Computed values

compound & symmetry & method & cell volume per atom [Å³/atom] \\
\hline
Sc$_3$BO$_6$ & Pnma, No. 62 & HSE06+D3 & 10.6 \\